At the DFT (PBE) level, PtCu5Sn6 intermetallic (C2/m, no. 12) (+1% (001) biaxial strain) shows a N(E) within ~0.4 eV of E_F of 0.335 states/eV per atom.
At the SevenNet-0 (machine-learned potential) level, B2 RuTa (remark: without LO-TO splitting) shows a top zone-centre optical mode of 46 cm-1.
According to HSE06@PBE, Ag2I2Li2O (I4/mmm, no. 139) has a calculated E_g of 2.15 eV.
At the DFT (PBEsol) level, ordered CdS0.5Se0.5 (P3m1, no. 156) (+0.5% (0001) biaxial strain) shows a cell parameter a of 4.236 Å, a lattice parameter c of 20.57 Å, a ρ_calc of 5.235 g/cm^3, an average nearest-neighbor distance ⟨d_NN⟩ of 2.570 Å, a minimum first-shell distance around Cd of 2.528 Å and a maximum distance from Cd to its first-shell neighbors of 2.642 Å.